DFT results

A defect pair of an indium-for-hafnium substitution and the oxygen vacancy in m-HfO<sub>2</sub> (O site with Hf coordination number 3 and average bond distance 2.08 Å, supercell moment 0 μB for charge -1, 1 μB for charge -2) was studied in DD-r2SCAN (remark: such barriers missed their lab check, and real ones can be far lower), where its classical capture barrier from the configuration-coordinate curves (electron capture at charge -1) equals 0.02 eV and its Marcus capture barrier (electron capture at charge -1) equals 0.02 eV.